Computed values

We ran GGA-PBEsol on Sc2InGaN4 [R-3m, #166] and found that its lowest ω_opt(Γ) (< 0 if imaginary) is 90.51 1/cm, its average ε∞ is 9.091, its mean long-wavelength refractive index is 3.015 and its ne − no is -0.065. We ran GFN1-xTB (tight binding) on w-BAs and found that its lowest ω_opt(Γ) (< 0 if imaginary) is 127.9 1/cm. When 2H-WSe2 [P63/mmc] (+2% uniaxial strain along [11-20]) is calculated with GFN1-xTB (tight binding), the lowest ω_opt(Γ) (< 0 if imaginary) is 22.10 1/cm. When Y4InN5 [Immm, #71] is calculated with PET-OMat-S (machine-learned potential), the lowest ω_opt(Γ) (< 0 if imaginary) is 83.53 1/cm. When CuAu-ordered Ga2SbAs [P-4m2, #115] (+0.8% biaxial strain in the (100) plane) is calculated with PET-OMat-S (machine-learned potential), the lowest ω_opt(Γ) (< 0 if imaginary) is 65.83 1/cm. We ran DFT-LDA on LiAgO [F-43m, #216] and found that its lowest ω_opt(Γ) (< 0 if imaginary) is -25.31 1/cm. We ran GGA-PBEsol on InAlPAs [R3m, #160] and found that its lowest ω_opt(Γ) (< 0 if imaginary) is 60.23 1/cm. We ran rVV10 on SnGe7S8 [Cm, #8] and found that its lowest ω_opt(Γ) (< 0 if imaginary) is 39.13 1/cm. We ran optB88-vdW on 3R-WS2 [R3m, #160] (at 0.5 GPa) and found that its lowest ω_opt(Γ) (< 0 if imaginary) is 287.3 1/cm. When GeSi3O8 [Cmmm, #65] (+0.8% biaxial strain in the (001) plane) is calculated with GGA-PBEsol, the lowest ω_opt(Γ) (< 0 if imaginary) is 204.0 1/cm, the average ε∞ is 3.682 and the mean long-wavelength refractive index is 1.919. When SnPb2Si3Ge6 [P31m, #157] is calculated with PET-OMat-S (machine-learned potential), the lowest ω_opt(Γ) (< 0 if imaginary) is 42.41 1/cm. We ran GGA-PBEsol on CaGe2 [P-3m1] and found that its lowest ω_opt(Γ) (< 0 if imaginary) is 157.3 1/cm. When Cd4SeSTe2 [Pm, #6] is calculated with Stillinger-Weber (force field), the lowest ω_opt(Γ) (< 0 if imaginary) is 57.95 1/cm. We ran MACE-MPA-0 (machine-learned potential) on Cu2InGaO4 [C2/m, #12] and found that its lowest ω_opt(Γ) (< 0 if imaginary) is 83.61 1/cm. When Ge2Sc2Te5 [P-3m1, #164] is calculated with PET-OMat-S (machine-learned potential), the lowest ω_opt(Γ) (< 0 if imaginary) is -66.83 1/cm. When AgBeP [P4/nmm, #129] is calculated with GGA-PBE, the lowest ω_opt(Γ) (< 0 if imaginary) is -54.51 1/cm.